Computed values

Q: What does ωB97M-V/SMD//B3LYP-D4 with no outer waters give for aqueous [Ce(P2O7)(H2O)6]⁻ (square antiprismatic, doublet, ligand bound by 2 phosphoryl O; ligand, in any protonation state: pyrophosphate)?
A: The Wiberg bond order from Ce to the ligand's phosphoryl O is 0.54, the smallest WBI between Ce and a coordinated water molecule is 0.25 and the WBI_max(Ce–OH₂) is 0.32.